Computed values

With r²SCAN with HSE06 band edges, we obtain for the point defect Co_Si in zinc-blende GeSi in F-43m, #216 a (0/1-) defect level above the top of the valence band of 0.49 eV and a (0/1-) defect level below the bottom of the conduction band of 0.61 eV.
With r²SCAN with HSE06 band edges, we obtain for interstitial Ta in AgTaO3 in R-3c a (5+/4+) defect level above the top of the valence band of 2.87 eV, a (5+/4+) defect level below the bottom of the conduction band of 0.50 eV, a (4+/1+) defect level above the top of the valence band of 3.19 eV and a (4+/1+) defect level below the bottom of the conduction band of 0.18 eV.
With HSE06, we obtain for the point defect Nb_Hf in As3 Hf2 Na1 O12 in R-3c, #167 a (1+/0) defect level above the top of the valence band of 3.62 eV, a (1+/0) defect level below the bottom of the conduction band of 2.57 eV, a (0/1-) defect level above the top of the valence band of 4.13 eV, a (0/1-) defect level below the bottom of the conduction band of 2.07 eV, a (1-/3-) defect level above the top of the valence band of 4.62 eV and a (1-/3-) defect level below the bottom of the conduction band of 1.58 eV.
With HSE06, we obtain for the point defect Pm_Cu in Al1 Cu1 Se4 Zn2 in I-42m, #121 (remark: 4f levels left out) a (2+/1+) defect level above the top of the valence band of 1.82 eV, a (2+/1+) defect level below the bottom of the conduction band of 0.42 eV, a (1+/0) defect level above the top of the valence band of 1.92 eV and a (1+/0) defect level below the bottom of the conduction band of 0.32 eV.